| crystal | symmetry | functional | formation energy from the elements [eV atom⁻¹] |
|---|---|---|---|
| BaSrPt2Ga4 | Amm2 | r2SCAN meta-GGA | -0.79 |
| AgCuF3 | C2/c | r2SCAN meta-GGA | -1.58 |
| KSn2MoF8 | P-1 | r2SCAN+U | -2.65 |
| Y4N3 | Pm-3m | r2SCAN meta-GGA | -1.58 |